hybrid DFT (HSE06) predicts that the O adatom defect in free-standing monolayer TiS3 (remark: the same atoms are lower as another defect; not checked against measurements) has a binding energy of the free neutral atom to the sheet (positive if bound) of 2.89 eV.

ωB97M-V//ωB97X-D3(BJ) predicts that gaseous Pt(cod) (name: (1,5-cyclooctadiene)platinum) has a Pt-centred 6s character of the orbital holding the additional electron in the structurally relaxed anion of 57 %, a C-centred 2p character of the orbital holding the additional electron in the structurally relaxed anion of 10 %, a Pt-centred 5d character of the orbital holding the additional electron in the structurally relaxed anion of 10 %, an excess-electron orbital weight outside the occupied free-atom shells (relaxed anion) of 19 % and a root-mean-square (RMS) radius of the orbital occupied by the extra electron in the geometry-optimized anion of 2.4 angstrom.

hybrid DFT (HSE06) predicts that Al-site As in corundum (alumina) has a r_min(As–O), charge state q = -2 of 1.99 angstrom, a distance of the As atom from the lattice site, charge -2 of 0.80 angstrom, a r_min(As–O), charge state q = -4 of 1.88 angstrom and a distance of the As atom from the lattice site, charge -4 of 1.13 angstrom.

RPBE//rev-vdW-DF2 predicts that SiHF* → SiF* + H* on Mo(111) has an activation energy from the adsorbed reactant of 0.15 eV.

HSE06 on r²SCAN geometries predicts that diffusion of interstitial Ru in TiAlN2 in No. 141 (an ordered alloy) (remark: not checked against measurements; a hybrid on so coarse a k-mesh is unreliable in a metal) has a diffusion barrier along [100] of 0.83 eV.

RPBE//r²SCAN+rVV10 predicts that the ligand transfer F* + SiHCl(CH3)2 → H* + SiFCl(CH3)2, which hands H to the added Al atom (originally bonded to 5 F) on α-AlF3(01-12) with one extra AlF3 formula unit (1.92 nm² cell) (remark: r2SCAN+rVV10 missed its lab check on barriers; a lower path may exist; the barrier may be largely the molecule's release from another site) has an activation energy from the adsorbed state of 1.33 eV, a saddle-point energy relative to the separated reactants of 1.37 eV, an activation energy of the reverse reaction, measured from the adsorbed products of 1.37 eV and an overall barrier height with desorption, max(E_j − E_i) for state j after state i of 1.37 eV.

rev-vdW-DF2//r²SCAN+rVV10 gives the reaction iPrOH → OiPr* + H* (by O-H scission; iPrOH = isopropanol) on a-HfO2 slab with 6.7 surface OH per nm² (1.19 nm² cell) (remark: not checked against measurements; one patch of a glass that a learned potential made) an adsorbed-product state energy with respect to the isolated reactants of -0.91 eV.

DLPNO-CCSD(T)/CBS//B3LYP-D4 plus ωB97M-V/SMD solvation with no outer waters predicts that aqueous complex formation ([Zn(H2O)6]^2+ + HPO4^2- = [Zn(HPO4)(H2O)5] + H2O) (ligand, in any protonation state: phosphate) (remark: the same calculation in ωB97M-V/SMD missed its lab check; the method's mean absolute error on like measurements is 9.5 log units) has a log stability constant (log₁₀ K) at 25 °C of 13.4.

HISS predicts that N on O's site in amorphous In-Ga-Zn oxide (In:Ga:Zn = 1:1:4) (at an O site originally bonded to Ga at 1.82 Å, Zn at 1.90 Å, Zn at 1.94 Å, Fermi level at the conduction band minimum, against ½N2 and ½O2) (remark: a learned potential made the glass; not checked against measurements, and a related check on crystals missed; a single hole may be bound too weakly; one site in one model) has a defect formation energy, q = 0 of 4.56 eV.

r²SCAN ΔSCF gives an In atom (neighbours O at 2.06, 2.10, 2.12 and 2.15 Å; H at 1.88 Å; nearest metal Ga at 3.18 Å; 1.88 Å from the defect) at interstitial H (charge -1; as H on metal; nearest metals In at 1.9 Å, In at 1.9 Å, In at 2.8 Å, In at 3.0 Å and In at 3.3 Å) in amorphous indium-gallium oxide (2:1 In:Ga) (remark: not checked against measurements; a learned potential made the glass; usually not the lowest form at this charge; includes a lasting rearrangement of the glass; without the cell's charged background, about 0.2 eV higher per unit of positive charge) an In 3d core-level binding energy shift relative to the In average in the defect-free film of -0.16 eV.

HSE06 ΔSCF on r²SCAN geometries gives a complex of a H interstitial defect and a Zn monovacancy in InGaZnO4 (IGZO) in No. 10 (Ga and Zn ordered in rows, charge -1, atom: O with 1 H at 0.98 Å and 3 In at 2.22 to 2.23 Å, 1.0 Å from the defect) (remark: such values missed their lab check) an O 1s binding energy shift with respect to the corresponding site in the pristine bulk of 1.41 eV and an O 1s core-level binding energy shift relative to the average over O sites in the perfect crystal of 1.18 eV.

r²SCAN+rVV10//rev-vdW-DF2 predicts that WH adsorbed on W(110) (remark: the same calculation in rev-vdW-DF2 missed its lab check) has a ΔE_f vs. W(s) and H2(g) of 0.83 eV.

PBEsol on HSE06 geometries predicts that a Si dangling bond (backed by three Si, a model of the Pb1 centre) with added F (charge 0; 0.2 Å into the Si from the interface; nearest its centre are F at 0.8 Å, Si at 0.8 Å and Si at 2.5 Å) in a stack of model 3 of the SiO2/Si(001) interface (remark: atoms' shifts narrowly missed their lab check; one small model of the interface) has a defect-induced initial-state O 1s CLS of a single atom at 3.1 Å from the centre of the defect of -0.12 eV, a defect-induced initial-state Si 2p CLS of a single atom at 3.5 Å from the centre of the defect of -0.03 eV, a defect-induced initial-state O 1s CLS of a single atom at 3.5 Å from the centre of the defect of 0.03 eV, a defect-induced initial-state O 1s CLS of a single atom at 3.7 Å from the centre of the defect of -0.09 eV, a defect-induced initial-state Si 2p CLS of a single atom at 3.7 Å from the centre of the defect of -0.03 eV and an initial-state O 1s BE shift due to the defect for the atom with the lower of 2 distinct values 3.8 Å from its center of -0.02 eV.

LAK on r²SCAN geometries gives an O atom (bonded to 4 In; 2.85 Å from the defect) at an O vacancy (charge +2; the missing O was bonded to 3 In; nearest metals In at 2.3 Å, In at 2.5 Å, In at 3.0 Å, In at 3.2 Å and In at 3.3 Å) in amorphous In-Ga-Zn-O (In:Ga:Zn = 5:1:6) (remark: such values missed their lab check; a learned potential made the glass; includes a lasting rearrangement of the glass) a C_Q (e²qQ/h) of ¹⁷O of 4.73 MHz.

rev-vdW-DF2//r²SCAN+rVV10 gives GaEt3 adsorbed on Si(111), with one CH3 on each top Si atom (coverage 0.87 per nm², intact) (remark: not checked against measurements) an adsorbate binding energy E_b (more negative = stronger binding) of -0.53 eV.

DFT (r2SCAN) predicts that an O atom (bonded to 4 In; 2.63 Å from the defect) at interstitial H (charge -1; as a hydroxyl; nearest metals In at 2.6 Å, In at 2.7 Å, In at 2.8 Å, In at 2.9 Å and In at 3.0 Å) in In2O3 in the amorphous phase (remark: such values missed their lab check; a learned potential made the glass; metals trap two of the electrons, and in HSE06 such forms are almost never as stable as charge +1; includes a lasting rearrangement of the glass) has a C_Q (e²qQ/h) of ¹⁷O of -2.58 MHz and a η_Q of 0.53.